Computed values

According to transition-state theory on rev-vdW-DF2//r2SCAN+rVV10, the reaction Hf(NMe2)4 → HfC8H24N4(H)* (in which the surface's O-H bond parts, with what it took from the surface in brackets; Hf(NMe2)4 = tetrakis(dimethylamido)hafnium) at a full inhibitor layer of 1-hexyne (bound by BuCCH + OH* → C6H9* + H2O; 5.0 per nm²) on amorphous HfO$_2$ surface bearing 6.7 OH groups per nm² (1.19 nm² surface unit cell, gas-phase pressure of 10 Pa) (remark: not checked against measurements; a higher saddle may lie on the way; a product has no bond to the surface, and might desorb; an unconfirmed saddle; one patch of a glass that a learned potential made; the inhibitors move aside, over an unknown barrier; the product can fall back, so it assumes a further step that takes 1 s; with estimated vibrations) has a log10 of the net turnover frequency in s⁻¹ at 150 °C, neglecting competing reactions of -48.6, a log10 of the net turnover frequency in s⁻¹ at 250 °C, neglecting competing reactions of -43.3 and a log10 of the net turnover frequency in s⁻¹ at 350 °C, neglecting competing reactions of -39.7.